(10-11)-oriented Ga2Fe3 surface (R-3m, rhombohedral), 16.7 Å film by r²SCAN => electron work function 4.4 eV
calcium metavanadate (C2/c, monoclinic) by HSE06 => calculated minimum vertical band gap 4.890 eV
LaAu5Ga2Sn (P4/mmm), neutral Au vacancy (8-fold site), 36-atom cell, from the pure elements by AM05 (remark: doubtful: it includes the strain energy of another functional's geometry) => formation energy E_f 1.2 eV
(100)-oriented Zn3SSeTe surface (Imm2, orthorhombic), 6.0 Å film by PET-OMat-S (machine-learned potential) => γ_surf 0.3 J/m^2
Ga8Pt6Ge (R-3, rhombohedral) by r²SCAN => ΔEf -0.6 eV atom⁻¹
In2Pd4La, film with its surfaces parallel to the (101) planes, about 9 Å thick (on the ordered crystal's own axes), with Ga for the outermost In by HSE06 => calculated electronic band gap 0.0 eV
NbTiHf2N4 (I-4m2, tetragonal), neutral vacant Hf site (Va_Hf) (site 1 of 2), 32-atom cell by PBEsol => density of states within about 0.4 eV of the Fermi energy 0.377 states/eV per atom
GaInAuCa (Cmc2_1, orthorhombic) by PET-OMat-S (machine-learned potential) => bulk modulus K 56 GPa
(100)-oriented IrZrAs surface (Imm2, orthorhombic), 6.2 Å film by r²SCAN => density of states within about 0.2 eV of the Fermi energy 0.421 states/eV per atom
Zn2Sn3MgO6 (Pmm2, orthorhombic), neutral native Sn interstitial (Sn_i), 24-atom cell, from the pure elements by r2SCAN+D3(BJ) => formation energy E_f 3.1 eV
Ba2CN2BrI (Cm, monoclinic) by GW (G₀W₀@r2SCAN) => calculated largest eigenvalue gap in the neighborhood of the Fermi level 5.531 eV, calculated E_gap (HOMO-LUMO) 5.531 eV
Au2Ga2Sb (P63/mmc), (0001) surface, 6.4 Å film by HSE06 => density of states within about 0.2 eV of the Fermi energy 0.322 states/eV per atom